Compound & Space group & Case & Theory & Remark & Result \\
\hline
monoclinic Cu$_2$F$_2$O$_4$Ti & C2/c, #15 & spin-unpolarized & r2SCAN & - & formation energy -1.8 eV atom⁻¹ \\
triclinic MnSb$_2$Se$_5$ & P$\bar{1}$, #2 & - & r2SCAN+rVV10 & - & formation energy -0.4 eV atom⁻¹ \\
cubic Co$_3$In$_4$Mg$_3$ & Im$\bar{3}$m, #229 & - & r2SCAN & - & calculated E$_{gap}$ 0.0 eV \\
CaMo4Au2 & P4mm & - & r2SCAN & - & V/N 19 Å³ per atom \\
Ba2Zr3S8 & C2/m & - & r2SCAN+rVV10 & - & bulk modulus B 53 GPa \\
orthorhombic VZnZr & Imma, #74 & - & r2SCAN & - & mass density 6.71 g/cm³; E$_{compound}$ − E$_{competing}$ phases 51 meV/atom; crystal binding energy relative to isolated atoms 4.11 eV atom⁻¹; DOS at the Fermi level 0.76 per eV per atom \\
BaTe2O7 & Cmcm & - & r2SCAN & - & V/N 13 Å³ per atom \\
orthorhombic Bi$_3$GdO$_6$ & Pnna, #52 & - & r2SCAN+rVV10 & the magnetic order is undecided & total magnetic moment per atom 0.0 Bohr magnetons per atom \\
monoclinic Ba$_3$Mo$_2$O$_9$Zr & C2, #5 & - & r2SCAN+U & - & mass density 6.62 g/cm³; E$_{compound}$ − E$_{competing}$ phases -2 meV/atom \\
triclinic Ca$_5$Se$_{11}$Ti$_3$ & P1, #1 & spin-unpolarized & r2SCAN & - & formation energy -1.7 eV atom⁻¹ \\
MgMoO3 & Pnma & - & r2SCAN+U & - & formation energy -2.4 eV atom⁻¹ \\
orthorhombic Cl$_4$Fe$_2$O & Pnnm, #58 & - & r2SCAN+U+rVV10 & - & mass density 2.81 g/cm³ \\
monoclinic In$_3$O$_3$Sc & C2/m, #12 & - & r2SCAN & - & total magnetic moment per atom 0.0 Bohr magnetons per atom \\
ZrOsSi & P-62m & (11-21) surface & r2SCAN & - & surface energy σ 2.1 J m-2 \\
orthorhombic ordered MgTe$_{0.75}$S$_{0.25}$ & Amm2, #38 & - & the RPA on the volume (on r2SCAN's orbitals) & - & RPA equilibrium volume 31.46 Å³ per atom \\
monoclinic Ni$_3$P$_5$W & Pm, #6 & - & r2SCAN+rVV10 & - & total magnetic moment per atom 0.0 Bohr magnetons per atom \\
rhombohedral B$_2$Fe$_2$ReY & R$\bar{3}$m, #166 & - & r2SCAN & - & V/N 12 Å³ per atom \\
triclinic AlS$_3$SeV & P1, #1 & - & r2SCAN+rVV10 & the magnetic order is undecided & total magnetic moment per atom 0.0 Bohr magnetons per atom \\
Cu2Zn3O4 & P-3m1 & - & r2SCAN & - & formation energy -1.2 eV atom⁻¹ \\
triclinic Cl$_{12}$ReTe$_2$ & P$\bar{1}$, #2 & - & HSE06 & - & calculated E$_g$ (direct) 2.62 eV \\
monoclinic As$_4$BiCd$_4$Tl & P2/m, #10 & start: HSE06 & G₀W₀@HSE06 with spin-orbit coupling & - & G0W0 class margin 0.32 eV; signed inversion gap at the G0W0 level (negative when bands are inverted) -0.63 eV; lasting inversion energy from one-shot GW -0.32 eV \\
FeRu & Pm-3m & - & r2SCAN & - & maximum atomic magnetic moment μ$_{max}$ 3.16 μ_B; J$_s$ 0.00 T; magnitude of the spin polarisation P at the Fermi energy 0.00 %; min(E$_{non}$-FM) − E$_{FM}$ -44 meV per magnetic atom \\
trigonal Ni$_2$Sb$_2$Te$_5$ & P$\bar{3}$m1, #164 & - & r2SCAN+rVV10 & - & E$_{compound}$ − E$_{competing}$ phases 42 meV/atom; DOS at the Fermi level 0.31 per eV per atom \\
Li6Mn2O5F3 & C2/m & - & r2SCAN+U & - & V/N 8 Å³ per atom \\